Calculated properties

Crystal & Symmetry & Theory & Remark & Result & experimental value \\
\hline
CsAuIBr2 & I4/mmm & HSE06 & - & calculated minimum direct energy gap 0.97 eV; calculated band-gap energy (incl. SOC) 0.93 eV & - \\
GaAlP2N4 & P1 & HSE06 & - & calculated minimum direct energy gap 3.82 eV; ρ 3.40 g/cm^3; E_hull (compound itself excluded from the hull) 105 meV per atom & - \\
Nd2Ti2O7 & I4/mmm & HSE06 & 4f levels left out & calculated minimum direct energy gap 3.99 eV & - \\
Na3YBi2 & P-3m1 & HSE06 & - & calculated minimum direct energy gap 0.58 eV & - \\
kyawthuite (BiSbO4) & C2/c & HSE06 & - & calculated minimum direct energy gap 4.39 eV; calculated band-gap energy (incl. SOC) 4.07 eV; ρ 8.26 g/cm^3; E_hull (compound itself excluded from the hull) -68 meV per atom & - \\
ZnF2 & I4/m & HSE06 & - & calculated minimum direct energy gap 6.53 eV & ZnF2 (P42/mnm): band gap 7.0 eV \\
Rb4SnSi2Te6 & C2 & r2SCAN & - & calculated minimum direct energy gap 1.81 eV & - \\
CaAs2O6 & P-31m & HSE06 & - & calculated minimum direct energy gap 6.01 eV & - \\
Cs2CeBr6 & P-3m1 & HSE06 & - & calculated minimum direct energy gap 2.58 eV & - \\
CuBe2GaSe4 & I-4 & HSE06 & - & calculated minimum direct energy gap 2.49 eV & - \\
Bi2Br3Cl3 & P-31m & HSE06 & - & calculated minimum direct energy gap 3.65 eV & - \\
AgIn2SbBr6 & Fm-3m & HSE06 & - & calculated minimum direct energy gap 2.30 eV & - \\
SrGeH6 & R-3m & HSE06 & - & calculated minimum direct energy gap 2.86 eV & - \\
Be3WN4 & P63mc & r2SCAN & - & calculated minimum direct energy gap 3.69 eV & - \\
K3WO3F3 & R3 & HSE06 & - & calculated minimum direct energy gap 6.23 eV; calculated band-gap energy (incl. SOC) 6.15 eV & K3WO3F3 (monoclinic, Cm): band gap 4.3 eV (298 K, minimum energy of interband transitions) \\
AlSnSbO6 & P312 & r2SCAN & - & calculated minimum direct energy gap 2.49 eV & - \\